DFT results

Compound, Symmetry, Method, Conduction-band effective mass [mₑ]
C10H12MnN2O8S2, P21/c, r²SCAN+rVV10, 7.30
InZnON, Pmc21, r2SCAN, 0.07
BiOAt, P4/nmm, r²SCAN+rVV10, 0.22
NpCu2Ra2Se5, C2/m, r²SCAN+rVV10, 6.80
CsCdBr2F, P4/mmm, r²SCAN+rVV10, 0.28
PtZn2Br8, C2/m, r²SCAN+rVV10, 9.40
LaCsSe4, P4/nbm, r²SCAN+rVV10, 0.53
NaPaS3, R-3, r²SCAN+rVV10, 10.00
PbNaCsO3, Cmcm, r2SCAN, 0.42
ScK3Sb2, Ibam, r²SCAN+rVV10, 2.10
reppiaite (Mn5V2O12H4), -, r²SCAN+U, 18.00
HfTiO4, P1, r2SCAN, 7.50
Mo3Te4Se2, P-6m2, r²SCAN+rVV10, 0.69
Ca2SrPo3, Immm, r²SCAN+rVV10, 0.36
ordered K0.5Li0.5GaH4, R-3, r2SCAN, 0.68
Ti2ZnSrO6, C2/c, r2SCAN, 4.40